Calculated properties

Calculations on CdSnSe (space group R3m) with SevenNet-0 (machine-learned potential) (remark: doubtful: it relaxed to a cell whose proportions differ from the given one's by over 8%) yield an elastic stiffness c44 of 1.23 GPa and a νH of 0.390.
Calculations on Mo₂Co₃Si (space group P6₃/mmc) with PBEsol yield an elastic stiffness c44 of 135.9 GPa, a νH of 0.268, a longitudinal sound velocity vl (polycrystalline) of 7.324 km/s, a transverse elastic wave velocity in the polycrystal of 4.121 km/s and a θD^el of 601.2 K.
Calculations on FeNi₅Al (space group P4/mmm) with r2SCAN (remark: not the ground state; doubtful) yield an elastic stiffness c44 of 101.3 GPa, a highest zone-center phonon frequency of the computed cell of 408.1 cm-1, a νH of 0.335, a longitudinal sound velocity vl (polycrystalline) of 5.726 km/s, a transverse elastic wave velocity in the polycrystal of 2.850 km/s and a θD^el of 416.8 K.
With PBEsol, we obtain for Ti₇FeN₂ (space group Fm3̄m) (remark: not the ground state) an elastic stiffness c44 of 91.40 GPa, a maximum site-projected spin moment of 2.241 μB, a νH of 0.271, a longitudinal sound velocity vl (polycrystalline) of 7.647 km/s, a transverse elastic wave velocity in the polycrystal of 4.285 km/s and a θD^el of 595.6 K.
Calculations on V₂ZrCo₃ (space group P4/mmm) with MACE-MPA-0 (machine-learned potential) yield an elastic stiffness c44 of 45.60 GPa and a νH of 0.406.
Calculations on TiAg₃ (space group P4/nmm) with EAM (force field) yield an elastic stiffness c44 of 47.27 GPa, a νH of 0.364, a longitudinal sound velocity vl (polycrystalline) of 3.956 km/s, a transverse elastic wave velocity in the polycrystal of 1.829 km/s and a θD^el of 236.7 K.
Calculations on GaGeP (space group P3m1) with PET-OMat-S (machine-learned potential) yield an elastic stiffness c44 of 42.39 GPa, a νH of 0.216, an empirically estimated Vickers hardness of 7.061 GPa, a longitudinal sound velocity vl (polycrystalline) of 5.428 km/s, a transverse elastic wave velocity in the polycrystal of 3.267 km/s and a θD^el of 384.5 K.
Calculations on MgTiGa₂ (space group P4/mmm) with PET-MAD-S 1.6 (machine-learned potential) yield an elastic stiffness c44 of 32.69 GPa, a νH of 0.287, a longitudinal sound velocity vl (polycrystalline) of 4.978 km/s, a transverse elastic wave velocity in the polycrystal of 2.723 km/s and a θD^el of 356.2 K.
With PET-OMat-S (machine-learned potential), we obtain for CeAsSb (space group P4/nmm) an elastic stiffness c44 of 35.48 GPa, a highest zone-center phonon frequency of the computed cell of 160.3 cm-1, a νH of 0.250, a longitudinal sound velocity vl (polycrystalline) of 4.179 km/s, a transverse elastic wave velocity in the polycrystal of 2.412 km/s and a θD^el of 270.6 K.
Calculations on Co₂AlGa₂ (space group P3̄m1) with MACE-MPA-0 (machine-learned potential) yield an elastic stiffness c44 of 53.51 GPa, a νH of 0.284, a longitudinal sound velocity vl (polycrystalline) of 5.473 km/s, a transverse elastic wave velocity in the polycrystal of 3.008 km/s and a θD^el of 415.7 K.
With SevenNet-0 (machine-learned potential), we obtain for MnFe₃Ni₃ (space group R3m) an elastic stiffness c44 of 13.51 GPa and a νH of 0.418.
Calculations on Au₂LiSb (space group P4/mmm) with PET-MAD-S 1.6 (machine-learned potential) yield an elastic stiffness c44 of 25.77 GPa and a νH of 0.405.